Simulation summary

crystal  system  functional  remark  result
amorphous form of Ga2O3  O atom (bonded to 3 Ga; 2.81 Å from the defect) at an O vacancy holding two H (charge +2; as one H on metal and a hydroxyl; the missing O was bonded to 3 Ga; nearest metals Ga at 1.9 Å, Ga at 2.3 Å, Ga at 2.5 Å, Ga at 2.7 Å and Ga at 2.9 Å)  LAK on r²SCAN geometries  such values missed their lab check; a learned potential made the glass  quadrupole coupling C_Q of ¹⁷O 4.63 MHz
amorphous SiO_x (x = 1.5) in a supercell of composition Si44O66  one triplet O2 molecule, at one cell's bottleneck, in a ring of 7 Si and 5 O atoms, centred 2.14 Å from the nearest atom of the undisturbed glass, closest contact O to O 2.55 Å  r²SCAN+rVV10  the glass is a bond-switching model; the search can miss sites where the gas takes an electron or reacts  length of the hop over the barrier 4.8 Å; largest net move of an atom of the glass in the hop over the barrier 0.1 Å; barrier of that single hop from its shallower side (at coarser settings) 0.73 eV; barrier of that single hop from its deeper side (at coarser settings) 0.75 eV
bare TiN(100)  Cl atom (bonded to W, and to Ti of the surface; Cl-W 2.41 Å, Cl-surface Ti 2.43 Å; one of 2 alike) of intact adsorbed WOCl4, coverage 0.86 per nm²  PBEsol ΔSCF on r²SCAN+rVV10 geometries  not checked against measurements  core-level Cl 2p3/2 binding-energy shift (relative to Cl bonded to W in gaseous WOCl4, after adding the adsorbate-free surface's work function) -3.78 eV
the gas-phase insertion AlCl3 + GeH2 → Al(GeH2Cl)Cl2  -  ωB97X-D3(BJ)  -  Al-Cl distance (reacting bond in the first reactant) 2.07 Å; Al-Cl Mayer bond order (reacting bond in the first reactant) 1.27; Hirshfeld charge on the Al in the first reactant 0.54 e
diamond-cubic Ge  In substitutional next to a P substitutional (InGe–PGe), lowest formation energy configuration for each q  HSE06  -  relaxation volume (charge 0) 6.1 Å³; slope of the formation energy with tensile biaxial strain in the (001) plane (charge 0) -36 meV/%; slope of the formation energy with tensile strain under uniaxial stress along [110] (charge 0) -17 meV/%
Ge-doped InAlP2 (P-4m2, 6.25% of In sites substituted, 6.8×10²⁰ cm⁻³)  ordered alloy, neutral dopants in a periodic supercell, undoped r2SCAN lattice parameters, without SOC  TASK on r²SCAN geometries  not checked against measurements  calculated mean energy of the majority-spin Ge s level in the gap (above the valence band edge) 1.90 eV; calculated bottom of the majority-spin Ge s level in the gap (above the valence band edge) 1.75 eV; calculated top of the majority-spin Ge s level in the gap (above the valence band edge) 1.97 eV; filling of the majority-spin Ge s level in the gap 99 %; share on Ge of the majority-spin Ge s level in the gap 29 %
amorphous In-Zn-O with In:Zn = 1:2  O atom (bonded to 3 In at 2.08 to 2.16 Å), non-defective cell, melt-quench realization 5  LAK on r²SCAN geometries  such values missed their lab check; a learned potential made the glass  quadrupole coupling C_Q of ¹⁷O 4.54 MHz
β-Si3N4(10-10) with 4.5 NH2 and 4.5 NH per nm²  band of the rock of NH2 bonded to Si (the lower in wavenumber of 2 such; 2 modes per cell) at the reacting site after the step N-H* + HfCl4 → N-HfCl3* + HCl, 1.3 nm² cell  PBEsol  not checked against measurements; the product may have lower forms; less sure, as it couples to atoms that were held  infrared intensity (per cell, field normal to the surface) 0.0 km/mol